Formula; Space group; Case; Functional; Remark; Result
gas-phase reaction Al(OAc)3 → Al(OAc)2 + OAc; -; -; a collision-limit estimate on ωB97M-V//PBE0-D3(BJ); not checked against measurements; "log10 k∞ (s⁻¹), upper bound, 200 °C -45.7; log10 k∞ (s⁻¹), upper bound, 300 °C -34.1; log10 k∞ (s⁻¹), upper bound, 400 °C -25.9"
SnSSe/ZrS2 heterobilayer (SnSSe on top, Se-Sn-S from the bottom) with the top layer slid 1/6 of the long cell diagonal from AbC CaB stacking; -; ABC notation read from the bottom, anion planes capitalized, common strained lattice, AbC AbC reached at 1/3; r²SCAN+rVV10; not checked against measurements; "energy difference ΔE from the AbC AbC configuration 43.99 meV per unit cell; vertical distance between the nearest atomic planes of adjacent layers 3.427 Å; out-of-plane potential difference (top minus bottom, in vacuum) -211.6 mV"
amorphous indium gallium zinc oxide with an atomic ratio of In:Ga:Zn = 1:3:6; -; metal with a share of the trapped electrons at an O vacancy (charge 0); LAK on r²SCAN geometries; "such values missed their lab check; a learned potential made the glass; some sites may ionize in a larger cell; some sites include a lasting rearrangement of the glass"; "magnitude of the ⁶⁷Zn quadrupole coupling constant C_Q, averaged over 24 sites where the metal is Zn 21.8 MHz; unsigned ⁶⁷Zn QCC (C_Q), min. over 24 Zn sites 9.3 MHz; ⁶⁷Zn C_Q magnitude (max of 24 Zn sites) 50.8 MHz; ⁶⁷Zn C_Q magnitude std. dev. (1σ, 24 Zn sites) 10.2 MHz; average absolute value of e²qQ/h (C_Q) for ⁷¹Ga at 31 such sites occupied by gallium 20.9 MHz; magnitude of the weakest ⁷¹Ga NMR quadrupolar coupling C_Q among 31 such Ga sites 5.3 MHz"
beta-Si3N4; P63/m; point defect C_Si, spin magnetic moments of 0 and 1 μB in charge states -2 and -3, respectively; HISS; "one charge is never the lowest (negative U); one vibration describes it poorly; the carrier changes its orbital on the way; such barriers missed their lab check, and real ones can be far lower"; classical barrier for electron capture at charge state -2 (configuration-coordinate diagram) 1.07 eV
MgO(111), fluorinated (13.1 μ-F per nm²), with 1.1 HF adsorbed per nm²; -; removal of one surface atom as MgF2(g), surface area of 0.92 nm² per cell; rev-vdW-DF2//r²SCAN+rVV10; "not checked against measurements; an upper bound"; E_rem, lowest value among the sites found, any ligands sourced from the surface 4.90 eV
OH-terminated α-cristobalite SiO2(101) with 4.9 OH nm⁻² as single silanols; -; "reaction O-AlMe2* + MeOH → O-AlMe(OMe)* + CH4 (co-reactant's ligand exchange; following O-H* + AlMe3 → O-AlMe2* + CH4; the grafted Al is bonded to one O and one OH of the surface), in-plane supercell area of 1.63 nm²"; HSE06-D3(BJ)//r²SCAN+rVV10 with a CCSD(T) cluster correction; r2SCAN+rVV10 missed its lab check on barriers; "E_act (adsorbed reactants → TS) 1.05 eV; ΔETS (vs. separated reactants) 0.11 eV; backward activation energy from the adsorbed product complex 1.41 eV"
CF3C(O)CC(CF3)O* dissociation into CC(CF3)O* and CF3CO* on Ir(100); -; -; rev-vdW-DF2; not checked against measurements; energy change of the surface reaction, each species adsorbed on its own -0.22 eV
3-atom Zn cluster on clean TiSi2(001) in the C54 structure; -; lowest energy found, reactions with the surface allowed; GGA-PBEsol; "the same calculation in r2SCAN+rVV10 missed its lab check; it reacts with the surface, and a lower structure may well be missing; the thin slab distorts; the surface is metastable, as it has a lower form"; "formation energy per atom relative to the bulk metal 0.20 eV; average binding energy per atom of the supported cluster, free-atom reference (positive = bound) 1.38 eV"